First-principles data

| formula | symmetry | method | result |
|---|---|---|---|
| ZrRhPdGa | I-4m2 | r2SCAN | Im ε_inter at ħω = 3 eV 20; Im ε_inter at ħω = 5 eV 13 |
| RhPd6Ag | #123 | r2SCAN | bulk modulus B0 176 GPa |
| ordered AgGa0.5Al1.5 | #194 | r2SCAN | bandwidth of hyperbolic dispersion 0.00 eV; average interband contribution to Im(ε) in the 800–2500 nm range 89 |
| Fr2Au2Tl | #15 | r2SCAN | Au 5d orbital occupancy per atom 9.8; normalized first moment of the occupied Au 5d projected density of states about EF -4.03 eV; Tl 6s orbital occupancy per atom 1.8; normalized first moment of the occupied Tl 6s projected density of states about EF -6.36 eV; Tl 6p orbital occupancy per atom 1.9; normalized first moment of the occupied Tl 6p projected density of states about EF -2.25 eV |
| BaPdPtSn2 | #119 | r2SCAN | CIE 1976 lightness 69; a* (CIELAB colour) 12; CIE b* 1; CIELAB chroma 12 |
| PtS2Cl2 | C2/m | r²SCAN+rVV10 | valence-band density-of-states effective mass 1.6 m_e; 300 K effective density of valence-band states NV 5.3e+19 cm^-3; energy separation between the two highest valence bands 0.19 eV |
| LaCo3Zn2 | #191 | r2SCAN | ΔEf -0.10 eV per atom |
| Pd4Te3Br4 | #2 | r²SCAN+rVV10 | G 9.8 GPa; elastic modulus (E) 25.9 GPa; Poisson's ratio 0.32; density ρ 6.33 g/cm³; bulk modulus of elasticity 22.0 GPa; Ranganathan–Ostoja-Starzewski anisotropy index 2.1 |
| ZrIn3 | #221 | r2SCAN | CIE 1976 lightness 81; a* (CIELAB colour) -5; CIE b* 4; CIELAB chroma 6 |
| LaCoAl4Si2 | #123 | r2SCAN | average interband contribution to Im(ε) in the 800–2500 nm range 28 |
| Ca12Co7ScO24 | #5 | r²SCAN+U shifted to the HSE06 gap | theoretical blueshift of the absorption onset from the bandgap 0.03 eV; direct absorption edge (α = 10 μm⁻¹) 2.84 eV; direct optical absorption coefficient α at λ = 589 nm 0.00 per μm; ideal PCE at 0.5 μm absorber thickness (direct transitions only) 19.8 % |
| K2Tl3PuO6 | #12 | r2SCAN | NN Pu–O separation 1.95 Å; NN Tl–O separation 2.50 Å; NN K–O separation 2.66 Å |
| YAl2B28 | #1 | r2SCAN | energy separation between the two highest valence bands 1.03 eV |
| Ca2Ag12Al5 | #166 | r2SCAN | average net Bader charge per Ca atom 1.46 e; average net Bader charge per Ag atom -0.59 e; average net Bader charge per Al atom 0.83 e |
| Nb6PtGa | Pm-3 | r2SCAN | magnetic moment per atom 0.12 μB/atom |
| Mn4CoRu3 | #123 | r2SCAN | CIE 1976 lightness 79; a* (CIELAB colour) 0.00; CIE b* -1; CIELAB chroma 1 |
| CsCe2Cl6 | #162 | r²SCAN+U | bulk modulus B0 10 GPa |
| Ba2ZnAl7 | P-4m2 | r2SCAN | bulk modulus B0 54 GPa |
| Li7Ti5O12 | P1 | r²SCAN+U | magnetic moment per atom 0.12 μB/atom |
| TaV2B | #63 | r2SCAN | plasma energy 3.52 eV; vF,rms 2.93 ×10⁵ m/s; ρ0λ product 12.7 ×10⁻¹⁶ Ω m²; minimum unscreened plasma frequency 2.74 eV; maximum plasma frequency 3.95 eV; best-axis ρλ 9.86 ×10⁻¹⁶ Ω m² |
| FrLa2AgS4 | #63 | r²SCAN+rVV10 | electron effective mass mn* (density of states) 1.1 m_e; effective density of states for electrons at T = 300 K 2.9e+19 cm^-3; E_CB2 − E_CB1 0.00 eV; effective hole mass 1.8 m_e; valence-band density-of-states effective mass 2.7 m_e; 300 K effective density of valence-band states NV 1.1e+20 cm^-3 |
| ZrRhGa2 | #63 | r2SCAN | 450 nm reflectance 48 %; 550 nm reflectance 46 %; 633 nm reflectance 52 %; 650 nm reflectance 53 % |
| V2OF5 | #1 | r²SCAN+U | theoretical direct gap Eg^dir 1.33 eV |
| Ge14Si15P3 | #1 | r2SCAN | DOS at the Fermi level 0.18 per eV per atom |
| Sc3HfIn | P21/m | r2SCAN | worst-axis resistivity scaling figure of merit ρ0 × λ 71.8 ×10⁻¹⁶ Ω m² |
| K2InMoF6 | #59 | r²SCAN+U | saturation magnetization 0.17 T |
| Ti2NbAuC | #123 | r2SCAN | average volume per atom 14.9 Å³/atom |
| MgInGa2 | #59 | r2SCAN | average QTAIM atomic volume of Mg 6.8 Å3; average QTAIM atomic volume of In 24.9 Å3; average QTAIM atomic volume of Ga 25.0 Å3 |
| Ba3Cu4Zn2 | #12 | r2SCAN | DOS at the Fermi level 0.59 per eV per atom |
| Cs2Cu3TiF12 | #14 | HSE06 | theoretical direct gap Eg^dir 4.95 eV |
| YU2O6 | #44 | r²SCAN+U shifted to the HSE06 gap | long-wavelength index of refraction 2.31; electronic dielectric constant 5.34; optical constant n at 589 nm 2.05; optical birefringence (λ → ∞) 0.164; double refraction for 589 nm light 0.527; direct absorption edge (α = 1 μm⁻¹) 1.87 eV |
| K2GeSe3 | #2 | r²SCAN+rVV10 | single-crystal elastic constant C24 7.5 GPa; single-crystal elastic constant C25 0.1 GPa; single-crystal elastic constant C26 0.7 GPa; single-crystal elastic constant C34 -0.9 GPa; single-crystal elastic constant C35 1.3 GPa; single-crystal elastic constant C36 0.3 GPa |